Simulation summary

Rh [Fm-3m], solute Ni on the (111) surface, unreconstructed, with the B step (close-packed, with a triangular microfacet), on the vicinal (332) surface with terraces 12.3 Å wide, one Ni per 8.0 Å of step, with Ni in place of a top-layer Rh atom at the step's foot by LDA on rescaled PBEsol geometries → μ(Ni) 0.0 Bohr magnetons
MoSi2 [#139], interstitial nickel (Ni_i) diffusion by DFT-r2SCAN → magnetic moment of Ni at the transition state 0.0 Bohr magnetons, relaxation volume at the saddle point 19.2 Å3, closest Ni-Si contact in the saddle-point configuration 1.95 Å, closest Ni-Mo contact in the saddle-point configuration 2.18 Å
Zr [P63/mmc], interstitial Ni by DFT-r2SCAN → μ(Ni) 0.0 Bohr magnetons, relaxation volume ΔV_rel 13.6 Å3, minimum Ni-Zr distance 2.39 Å